When the reaction Al-O + NH3 → Al-NH2 + H-O of one molecule with one Al-O bond in amorphous Al2SiO5 (at one 1.72 Å bond picked for a low transition state and for a low product, with the attacked Al bonded to 4 O, and the leaving O to 2 Al at an angle of 169° to the bond, before the molecule comes) is calculated with r²SCAN+rVV10 (remark: a learned potential made the glass), the net atomic charge on the attacked Al (Bader) is 2.50 e and the leaving O Bader charge is -1.63 e. When the reaction Al-O + HCl → Al-Cl + H-O of one molecule with one Al-O bond in Al3O3N in the amorphous state (at one 1.95 Å bond picked for a low transition state, with the attacked Al bonded to 4 O and 1 N, and the leaving O to 3 Al at angles of 109° and 138° to the bond, before the molecule comes) is calculated with r²SCAN+rVV10 (remark: a learned potential made the glass), the net atomic charge on the attacked Al (Bader) is 2.50 e and the leaving O Bader charge is -1.67 e.